DFT results

[r2SCAN] V_Al near the Si3N4/Al0.25Ga0.75N interface on the polar faces of Al0.25Ga0.75N, 5.8 Å into the Al0.25Ga0.75N from interface 1, the metal face, (0001), of Al0.25Ga0.75N against Si3N4, at a site bonded to 4 N, Fermi level at the VBM of Al0.25Ga0.75N, against fcc Al (remark: one site in one model; not checked against measurements): E_form(q = 0) = 9.38 eV, E_form(q = -1) = 10.56 eV, E_form(q = -2) = 11.73 eV